Calculated properties

With r2SCAN+D3(BJ), we obtain for monoclinic Y2InSc3O6 [C2/m, No. 12] a density of states within about 0.4 eV of the Fermi level of 0.315 states/eV per atom and an energy of mixing from YScO2 and InScO2 in the R-3m structure of 23.65 meV/atom.

With DFT (r2SCAN), we obtain for Zr2NiAl8 [P4/mmm] a density of states within about 0.4 eV of the Fermi level of 0.356 states/eV per atom.

With DFT (LDA), we obtain for triclinic K4PtP2S8 [P-1, No. 2] (remark: doubtful: it includes the strain energy of another functional's geometry) a formation energy of -0.9 eV/atom.

Calculations on hexagonal LaNi3Cu2 [P6/mmm, No. 191] with hybrid DFT (HSE06) (remark: without LO-TO splitting) yield a highest zone-center phonon of 284 cm-1.